Computed values

* theta-Al2O3 [C2/m], Ga on Al's site next to a vacancy of O, in its lowest form at each charge: HSE06 (remark: the supercell may bias an open shell's anisotropy; a charge isn't stable at this strain; not checked against measurements) change in formation energy at +2% biaxial strain in the (001) plane (charge -1, Fermi level at the valence band top) -41 meV